Computed values

Q: What does DFT (r2SCAN) give for Al2 S2 Se1 (I41md)?
A: The ε_∞ is 4.41.

Task: estimate the DFT (r2SCAN) result for the (0001) surface of InGeSe3 (R-3).
Answer: surface energy γ 0.04 J m⁻²

Q: What does HSE06, with r2SCAN's spin-orbit correction give for Al2 Pb1 S4 (Cccm)?
A: The calculated band gap energy E_g of the photodiode material is 2.90 eV.

Task: estimate the TASK result for Mg1 O5 Sn2 (Cmcm).
Answer: calculated TASK band gap indirectness (E_dir − E_g) 0.14 eV

Q: What does DFT (r2SCAN) give for the F1 Na3 Te1(100) surface (Pm-3m)?
A: The surface energy γ is 0.53 J m⁻².

Q: What does r2SCAN+rVV10 give for the N6 W5(11-23) surface (P63/mcm)?
A: The surface energy γ is 3.12 J m⁻².

Task: estimate the r2SCAN+rVV10 result for Y3C2 (P-3m1).
Answer: bulk elastic modulus 58 GPa

Task: estimate the r2SCAN+rVV10 result for Ag4 Sc3 Zn2 (Cccm).
Answer: shear modulus G 30 GPa and tensile modulus 81 GPa